At the DFT (r2SCAN) level, KRhSe2 in C2/m shows a C44 of 29.58 GPa, a VRH Poisson's ratio of 0.266, a polycrystalline longitudinal sound velocity of 4.379 km s⁻¹, an aggregate shear-wave velocity V_S of 2.472 km s⁻¹ and a θ_D from elastic constants of 287.4 K.